Computed values

* unsupported 6-cation-layer (010) slab cleaved from ferroelectric o-Hf0.5Zr0.5O2 (Pca21), polar axis c, Hf and Zr in alternate planes, 2×1 cell, bare, doped with 2 N for O and 1 O vacancy per 53 Å² cell, dopants in the second cation layer: one-shot HSE06 on r2SCAN+rVV10 orbitals and geometries (remark: the same calculation in r2SCAN+rVV10 missed its lab check; the doped film is only metastable with the dopants in the middle; includes a rearrangement of a face with the dopants in the middle) segregation energy (mid-slab reference, negative values favourable) -0.087 eV per N
* theta-Al2O3 (C2/m), Ga–Si defect pair (Ga_Al–Si_Al), charge 0, spin 1/2, on the Al site with 4 O at a mean 1.77 Å and the Al site with 4 O at a mean 1.77 Å, about C1 symmetry, nucleus: Si with 4 O at 1.66 to 1.72 Å, part of the defect and with the most spin: DFT-HSE06 (remark: this charge is never the stable one; the isotropic part lacks core polarization) ²⁹Si A-tensor principal component of least magnitude -322 MHz, intermediate-magnitude principal value of the ²⁹Si hyperfine tensor -322 MHz, silicon-29 hyperfine interaction along the principal axis of strongest coupling -393 MHz
* Ru substituting for Si at the coincidence interface of tetragonal WSi2(110) with Si-terminated 3C-SiC(111), one solute atom per 0.71 nm², matched at 4:9 surface cells, rotated by 0.2°, SiC strained by -1.7% and -2.5%: RPBE (remark: the same calculation in r2SCAN missed its lab check; an idealized interface, with no sites tried inside the SiC; includes a transfer of charge that parted faces wouldn't have) change in ideal work of separation per segregant atom, Rice-Wang thermodynamic model, segregant on the SiC fracture surface (negative if embrittling) 0.97 eV
* hydroxylated ZnO(10-10) (wurtzite) with 3.0 terminal OH, 3.0 bridging OH and 3.0 H2O per square nanometre, reaction O-H* + WF6 → O-WF5* + HF (first ligand exchange), 1.34 nm² cell: ωB97M-V//r2SCAN+rVV10 (remark: r2SCAN+rVV10 missed its lab check on barriers; other bonds change too) activation energy from the adsorbed state 1.29 eV, E_TS relative to separated reactants -0.67 eV, reverse barrier from the adsorbed products 0.67 eV, energetic span of the reaction path, desorption included (largest rise from any state to a later one) 1.29 eV
* gas-phase dissociation AsH(NEt2)2⁻ → As(NEt2)2⁻ + H: ωB97M-V//ωB97X-D3(BJ) (remark: not checked against measurements; the ion is at best metastable) fragmentation energy at 0 K 1.36 eV
* chlorine abstraction from adsorbed Al(Me-amd)Cl by the aluminum/ruthenium-terminated (110) face of RuAl to leave Al(Me-amd) and Cl on the surface, Me-amd: N,N'-dimethylacetamidinate: harmonic transition-state theory on RPBE//rev-vdW-DF2 log10(k_1/s⁻¹), forward step, T = 200 °C 13.0, log10(k_1/s⁻¹), forward step, T = 300 °C 13.1, log10(k_1/s⁻¹), forward step, T = 400 °C 13.1, lg(k_rev/s⁻¹) at 300 °C, site-normalised, unit coverages 10.3
* Sb2Te3, recoiling Te atom, tetradymite structure, bonded to 6 Sb, 140-atom cell at 0 K, at r2SCAN+rVV10's lattice, kicked along [-0.35 1 -0.65 0.03], 36° from pointing at a bonded neighbour, on a line that passes 0.9 Å from the Te atom 4.2 Å ahead: r2SCAN molecular dynamics (remark: not checked against measurements; an atom ends near the limit at which its site counts as vacant) displacement threshold T_d for generating any Frenkel pair 10.4 eV
* W(110) (clean surface), C atom (in C4H10O2P; bonded to 2 H, C and P) of reacted BuPO3H2 (split into C4H10O2P (on W) and OH (on W)), coverage 0.67 per nm²: PBEsol ΔSCF on r2SCAN+rVV10 geometries (remark: not checked against measurements; other products may be lower) core-level C 1s binding-energy shift (relative to C bonded to 2 H, C and P in gaseous BuPO3H2, after adding the adsorbate-free surface's work function) -1.13 eV
* polar Pca2₁ HfO2 with cation-site fractions of 9.38% Ga and 9.38% V, stress-free, one quasi-random Hf26Ga3V3O64 cell, single domain, axis 1 the long one and 3 along the polarization as counted from fluorite: r2SCAN+rVV10 (remark: not checked against measurements) piezoelectric tensor component e31 -3.37 C m⁻², piezoelectric tensor component e32 -1.99 C m⁻², piezoelectric tensor component e15 -0.67 C m⁻², piezoelectric tensor component e24 0.62 C m⁻²
* the reaction Sc(MeCp)2* + H* → Sc(MeCp)* + MeCpH* on Sc/Si-terminated ScSi(010) (axes c < a < b), MeCpH: 1-methylcyclopentadiene: harmonic transition-state theory on optB88-vdW//rev-vdW-DF2 (remark: the same calculation in rev-vdW-DF2 missed its lab check on barriers; the saddle is only one stage's, and another may be higher; DFT didn't follow the whole path) log10(k_f/s⁻¹) at 200 °C, per site at unit coverages -11.2, log10(k_f/s⁻¹) at 300 °C, per site at unit coverages -6.9, log10(k_f/s⁻¹) at 400 °C, per site at unit coverages -3.8, lg(k_rev/s⁻¹) at 300 °C, site-normalised, unit coverages 10.2
* dimer-reconstructed (100) face of Si0.5Ge0.5 with OH bound to each dimer's silicon atom and H to its germanium partner, alternating sides along the row, etch step (*Ge)2(*GeH)Si(OH) + HF(g) → (*Ge)(*GeH)SiF(OH) + *GeH (HF breaking the Si-Ge back bond), at the Si that starts bonded to O at 1.66, Ge at 2.38, Ge at 2.39 and Ge at 2.46 Å, whose 2.38 Å bond breaks, 1.22 nm² cell: transition-state theory on HSE06-D3(BJ)//r2SCAN+rVV10 with a ωB97M-V cluster correction (remark: r2SCAN+rVV10 missed its lab check on barriers; one random arrangement of the alloy) base-10 logarithm of the reaction rate in s⁻¹ per unoccupied site, starting from the gaseous reactant at 1 Torr and 25 °C -18.2, base-10 logarithm of the reaction rate in s⁻¹ per unoccupied site, starting from the gaseous reactant at 1 Torr and 250 °C -9.3, base-10 logarithm of the reaction rate in s⁻¹ per unoccupied site, starting from the gaseous reactant at 1 Torr and 600 °C -4.4, log₁₀[k(25 °C)/s⁻¹] for reaction from the adsorbed complex -18.2, log₁₀[k(250 °C)/s⁻¹] for reaction from the adsorbed complex -4.8, log₁₀[k(600 °C)/s⁻¹] for reaction from the adsorbed complex 2.3
* (101)-oriented alpha-cristobalite SiO2 with 4.9 Q3 Si-OH surface sites per nm², band of the O-H stretch of weakly hydrogen-bonded OH bonded to Si (one mode per cell) at the reacting site before the step O-SiMe3* + SiH2Cl2 → O-SiH2Cl* + SiMe3Cl (earlier: SiMe3(NMe2) binds at O-H and loses NMe2 as HNMe2), 1.6 nm² cell: rev-vdW-DF2 (remark: not checked against measurements) absolute IR intensity A per cell (E-field perpendicular to the surface) 16 km/mol
* Si2=N• dangling bond near the Si3N4/polar Al0.25Ga0.75N interfaces, 2.4 Å into the amorphous Si3N4 from interface 2, the N face, (000-1), of Al0.25Ga0.75N against Si3N4, total charge 0, reaction: N-H + H′2 → N-H′ + HH′: r2SCAN+rVV10 (remark: one path at one site in one model; an end point may not be fully relaxed; not checked against measurements) initial-state energy relative to the isolated neutral passivated site and gas-phase H2 0.24 eV
* ferroelectric o-phase (Pca21) ZrO2 (001) layer between two grounded O-terminated RuO2 (100) contacts, 8 cation planes thick, rutile RuO2 strained to fit the film, abrupt single-domain model, polarization counted from cubic fluorite, polarized from bottom to top, with one O moved from the film's outermost layer into the electrode at the top interface, one per 80 Å², neutral cell: PBEsol with a finer k-mesh on r2SCAN+rVV10 geometries (remark: the same calculation in r2SCAN+rVV10 missed its lab check; an electrode reconstructed; an energy is sensitive to spin; the film's middle turned into the tetragonal phase) energy change on moving that oxygen atom into the electrode 4.21 eV
* tetragonal (P42/nmc) HfO2 with Sc on 12.5% of the cation sites and compensating vacancies on 3.12% of the O sites, clamped to the polar phase's (001) plane at 0% biaxial strain, in its own lowest orientation, one quasi-random Hf28Sc4O62 cell: r2SCAN+rVV10 (remark: this method missed its lab check; the tetragonal cell is distorted, and is tetragonal only on average) energy above the polar Pca2_1 film 16.1 meV per formula unit
* the gas-phase dissociative ionization e⁻ + GaCl2(hfac) → GaCl2 + hfac⁺ (rearranged) + 2 e⁻, hfac: hexafluoroacetylacetonato: ωB97M-V//ωB97X-D3(BJ) (remark: not checked against measurements) 0 K thermochemical threshold energy 14.35 eV
* aqueous cleavage of the Si-O bond of Si-OH at a corner of the cube Si8O12, whose other corners bear H (a cluster model of SiO2) by water (helped by H3PO4), 3 further explicit waters, etchant at 1 mol/L, associative path: ωB97M-V/C-PCM//B3LYP-D4 (remark: this method missed its lab check) maximum Gibbs energy rise from the reactants or any minimum to a later transition state at 25 °C 87.7 kJ/mol, log10 of the per-bond transition state theory rate in s⁻¹ at 25 °C in 1 M etchant -2.6
* (Mg, Hf) co-doped layered hexagonal AlN with 8.33% Mg and 8.33% Hf on the cation sites, layers held flat, clamped to the wurtzite phase's (0001) plane at -3% biaxial strain, one quasi-random Al40Mg4Hf4N48 cell: HSE06 on r2SCAN+rVV10 geometries (remark: this method missed its lab check) calculated bandgap (counting any defect levels) 3.23 eV
* gas-phase redistribution reaction SiH2(OCH3)2 + SiH4 → 2 SiH3OCH3: r2SCAN-D4//ωB97X-D3(BJ) (remark: not checked against measurements; part of the path wasn't followed, so the barrier may be higher) ΔH‡ (298 K, singlet, vs. separated reactants) 94.0 kJ/mol
* cubic diamond (C), N–O defect pair (N_C–O_C), charge 0, spin 1/2, about Cs symmetry, nucleus: C with 3 C at 1.47 to 1.49 Å, with the most spin: PBEsol on HSE06 geometries isotropic ¹³C hyperfine coupling constant 129 MHz, ¹³C anisotropic hyperfine parameter b (A∥ = a + 2b) 69.0 MHz, Voronoi spin population of the atom 0.579 electrons
* Mo(110) (clean), gain peak (mostly the bend of CH bonded to two C and N) in the infrared difference spectrum (after less before, reacting groups only, field normal to the surface, 20 cm-1 line width) of the step SiH3(NiPr2) → SiH3* + NiPr2*, 1.1 nm² cell: r2SCAN+rVV10 (remark: such values missed their lab check in r2SCAN+rVV10; the product may have lower forms) wave number (harmonic) 1334 cm⁻¹
* amorphous InGaZnO4 (cooled at 270 K/ps), O atom (bonded to 1 In and 2 Ga; 2.81 Å from the defect) at an O vacancy with one H 2.3 Å away (charge -1; as H on metal; the missing O was bonded to 2 In and 2 Zn; the metals nearest to the vacant site are Zn at 1.6 Å, In at 1.8 Å, Zn at 1.9 Å, In at 2.3 Å and Ga at 3.4 Å): DFT-r2SCAN (remark: such values missed their lab check; a learned potential made the glass; it may ionize in a larger cell; metals trap two of the electrons, and in HSE06 such forms are almost never as stable as charge +1) ¹⁷O quadrupolar coupling constant C_Q 4.08 MHz, electric-field-gradient (EFG) asymmetry η 0.26
* bare GaAs (110) substrate, surface Ga atom (bonded to 3 As, and to O of the adsorbate; 0.2 Å below the adsorbate-free surface's top heavy atom) beside the adsorbed product of the step H2O → OH* + H* (H2O dissociates at a bond to H), coverage 0.74 per nm²: PBEsol ΔSCF on r2SCAN+rVV10 geometries (remark: its lab check passed, but had no case like this; the product may have lower forms) Ga 2p3/2 CLS relative to the substrate component -0.19 eV
* the reaction cyclo[CH(O)CHCH2CH2CHCH]* → cyclo[CH(O)CHCHCH2CHCH]* + H* on Ir(100): RPBE//rev-vdW-DF2 reaction barrier measured from the adsorbed reactant 0.48 eV
* amorphous In-Ga-Zn oxide (In:Ga:Zn = 3:2:1), O atom (neighbours Ga at 1.88 Å (which has 4 O), Ga at 1.93 Å (4 O), In at 2.13 Å (6 O); 1.45 Å from the defect) at an O vacancy (charge +2; the missing O was bonded to 1 In and 2 Ga; nearest metals Ga at 1.7 Å, In at 2.3 Å, Ga at 2.9 Å, Ga at 3.0 Å and In at 3.5 Å): HSE06 on r2SCAN geometries (remark: such values missed their lab check; a learned potential made the glass) ¹⁷O quadrupolar coupling constant C_Q 6.59 MHz, electric-field-gradient (EFG) asymmetry η 0.51
* tetragonal PbTiO3 (P4mm), P on O's site, on the 2c site with 2 Ti neighbours at a mean 1.97 Å: r2SCAN with HSE06 band edges (remark: an unsure finite-size correction; a charge may not be stable; the host's gap is unsure; this method missed its lab check) E(7+/6+) - E_VBM 1.29 eV, E_CBM - E(7+/6+) 1.77 eV, E(6+/5+) - E_VBM 1.52 eV, E_CBM - E(6+/5+) 1.54 eV
* RhSi (Pnma), Hf diffusion by exchange with a vacancy, on Rh's site, paired with a vacancy of Rh, axes b < a < c: DFT-r2SCAN (remark: this method missed its lab check; may not be converged with the cell's size; an upper bound) activation energy for diffusion with a frozen-in vacancy concentration 2.56 eV
* monoclinic ZrO2 (P21/c), Pt atom occupying a Zr lattice site (Pt_Zr), charge -3, spin 1/2, about C1 symmetry, nucleus: O with 4 Zr at 2.10 to 2.30 Å, 4.63 Å from the atom with the most spin: DFT-HSE06 (remark: this charge is never the stable one) isotropic ¹⁷O hyperfine constant A_iso -4.36 MHz, electron–nuclear dipolar coupling constant T for ¹⁷O (A∥ = A_iso + 2T) -1.11 MHz, ¹⁷O quadrupole coupling constant -0.76 MHz, EFG asymmetry (V_xx − V_yy)/V_zz 0.21, Voronoi spin population of the atom 0.008 electrons, net s-electron spin within the atom's projector augmented-wave sphere 0.001 electrons
* a 4-layer stack of MoSi2N4 in AbBcBbA CaAbAaC AbBcBbA BcCaCcB stacking, sites lettered from the bottom, anions in capitals: optB86b-vdW (remark: not checked against measurements) interlayer spacing between layers 1 and 2 from the bottom (nearest atomic planes) 2.985 angstrom, interlayer spacing between layers 2 and 3 from the bottom (nearest atomic planes) 2.984 angstrom, interlayer spacing between layers 3 and 4 from the bottom (nearest atomic planes) 2.986 angstrom
* CF2O adsorbed on the Rh(100) surface: rev-vdW-DF2 (remark: this method missed its lab check; some starts fell apart, so it may be short-lived) chemisorption or physisorption energy (negative if bound) -0.75 eV, E_f (vs. H2O(g), CH4(g), HF(g), H2(g)) 2.01 eV
* gas-phase ligand exchange between Al(CH3)2Cl and SiH(CH3)3 to form AlH(CH3)Cl and Si(CH3)4: r2SCAN-D4//ωB97X-D3(BJ) (remark: not checked against measurements) enthalpy barrier at 298 K with respect to the free reactants on the singlet potential energy surface 81.0 kJ/mol
* wet-chemical oxidation of the germanium–silicon bond in Ge(SiH3)(OH)F–SiH3 (SiGe cluster model) by aqueous peracetic acid, 3 further explicit waters, etchant at 1 mol/L, an alternative to the lowest path found, multistep oxidation: LC-ωPBE-D3(BJ)/SMD//B3LYP-D4 (remark: this method missed its lab check; ωB97M-V's barriers for Ge and SiGe are far above those from measured etch rates) maximum Gibbs energy rise from the reactants or any minimum to a later transition state at 25 °C 82.9 kJ/mol